First-principles data

r²SCAN, harmonic gives cubic InLa3C [Pm-3m] a min ω_opt(Γ) (r2SCAN, < 0 if imaginary) of -242 cm⁻¹, a r2SCAN maximum zone-center phonon frequency without the nonanalytic correction of 133 cm⁻¹, an ω_min at cell-doubling q-points (r2SCAN, negative if imaginary) of -112 cm⁻¹, a largest-magnitude imaginary frequency in the r2SCAN phonon spectrum (shown as negative, 0 if none) of -242 cm⁻¹ and a highest r2SCAN phonon frequency of 386 cm⁻¹.